Computed values

| formula | space group | system | functional | remark | result |
|---|---|---|---|---|---|
| ZnInGa | - | thin (001)-oriented layer, with a thickness of about 12 Å, orientation given in the ordered crystal's own axes | PBEsol | - | a-axis length 3.986 angstrom; b-axis length 9.762 angstrom; mean distance to the closest neighbouring atom 2.634 angstrom; thickness d from the bottommost to the topmost atom 10.37 angstrom |
| Mo3TeSSe4 | Cm | - | TPSS | doubtful | electron band mass 0.63 m_e |
| Sr2Zn4Ga3Ge | C222 | - | BEEF-vdW | - | density of electronic states g(E) within roughly 0.4 eV on either side of the Fermi level 0.361 states/eV per atom |
| TlMnAsI6 | P312 | neutral I interstitial, 27-atom cell | HSE06 | - | theoretical largest spacing between adjacent energy levels near the Fermi level 1.347 eV; theoretical HOMO-LUMO energy gap ΔE_HL 0.853 eV; total spin moment m_s of the cell 14 Bohr magnetons; maximum local spin moment 4.501 Bohr magnetons |
| TaPd2 | Immm | (100) face, 5.7 Å thick layer | r2SCAN+SOC | doubtful: it includes the strain energy of another functional's geometry | E_surf 2.4 J m⁻² |
| CdHgAsBr | Pmma | sheet, 2 layers | HISS+SOC | - | theoretical energy gap 2.3 eV |
| Fe2AlB2 | Cmmm | Mn_Fe, substitution level 1/10 | SevenNet-l3i5 (machine-learned potential) | - | substitution energy E_sub -0.3 eV |
| In2Al2P3As | Cm | - | HSE06 | - | theoretical largest spacing between adjacent energy levels near the Fermi level 1.798 eV; theoretical HOMO-LUMO energy gap ΔE_HL 1.798 eV |
| Ta2MoZn | P4/mmm | neutral Zn-on-Ta antisite, 32-atom cell | vdW-DF2 | - | density of electronic states g(E) within roughly 0.4 eV on either side of the Fermi level 0.606 states/eV per atom |
| La4RhIn | C2/c | Hg substituting for In, 1 in 4 | HSE06 | - | density of electronic states g(E) within roughly 0.4 eV on either side of the Fermi level 0.799 states/eV per atom |
| SrPtZn | P4/nmm | (100) surface, 10.8 Å film | PBEsol | - | density of electronic states g(E) within roughly 0.2 eV on either side of the Fermi level 0.372 states/eV per atom |
| AuCu3-type uranium trialuminide | - | (111) face, 9.7 Å thick layer | PET-OMat-S (machine-learned potential) | not the ground state | E_surf 1.3 J m⁻² |
| Mg3Pd4Al | I4/mmm | neutral Al vacancy, 32-atom cell | PBEsol | - | density of electronic states g(E) within roughly 0.4 eV on either side of the Fermi level 0.365 states/eV per atom |
| Ga3PAs2 | C222 | Sn_Ga (next to 2 As and 2 P), dopant: Sn, 16.7% | HSE06 | - | theoretical largest spacing between adjacent energy levels near the Fermi level 1.003 eV; theoretical HOMO-LUMO energy gap ΔE_HL 0.000 eV |
| Sc4CNO2 | I4/mmm | (100) face, 9.0 Å thick layer | PBEsol | - | E_surf 1.2 J m⁻² |
| Y6BS5 | C2/m | (100) face, 9.4 Å thick layer | SG4 | - | theoretical energy gap 0.0 eV |
| GeSi3C | R-3m | C_Ge×, calculated in a cell of 40 atoms | LDA | - | density of electronic states g(E) within roughly 0.4 eV on either side of the Fermi level 0.123 states/eV per atom |
| Sc4PdAu2Ga | R-3m | Zn_Ga, substitution level 1/4 | OFR2 | doubtful: it includes the strain energy of another functional's geometry | substitution energy E_sub 0.4 eV |
| BaLaBi | I4/mmm | (100) surface, 4.9 Å film | PBEsol | - | workfunction 2.5 eV |
| In2Ga2BAs5 | I-4m2 | (100) surface, 4.0 Å film | r2SCAN | - | E_surf 0.5 J m⁻² |
| CuAg3Sb4 | Cm | - | r2SCAN | doubtful: it includes the strain energy of another functional's geometry | ΔH_mix relative to AgSb (Cmcm) and CuSb (Cmcm) 13.63 meV per atom |
| CaAs2 | P2_1/m | (010) face, 5.7 Å thick layer | BLYP+D3(BJ) | doubtful: it includes the strain energy of another functional's geometry | E_surf 1.2 J m⁻² |
| HfTiGe4 | C2/m | (110) face, 8.9 Å thick layer | HSE06 | - | workfunction 4.4 eV |
| V6Mo2Mn | C2/m | (010) face, 6.4 Å thick layer | HSE06 | doubtful: it includes the strain energy of another functional's geometry | E_surf 3.0 J m⁻² |